Computed values

Calculations on the reaction Mo((CH3)3CN)2Cl2* → Mo((CH3)3CN)2Cl* + Cl* on Mo(110) precovered with 14.3 Al per nm² (1.75 nm² cell) with harmonic transition-state theory on rev-vdW-DF2 (remark: this method missed its lab check on clean surfaces' barriers; may be too fast, as any rise to the separated fragments isn't counted) yield a base-10 logarithm of the reactive sticking coefficient at 300 °C of 0.0.